Simulation summary

Rb₃Y₁₈Sn₄Se₁₇ in C2/m by DFT (PBEsol) -> shear elastic modulus 34 GPa, tensile modulus 86 GPa
TaNi₄Bi in P4/nmm, (001) surface by r2SCAN meta-GGA -> adsorption energy of intact H₂O (r²SCAN) -0.14 eV
Na₂Li₄Mg₁₀O₁₃ in R3̄m by r²SCAN+rVV10 -> cell volume per atom 10 Å^3/atom
Tl3TeO3F3 in Cm by r2SCAN meta-GGA -> ΔE_f -1.5 eV per atom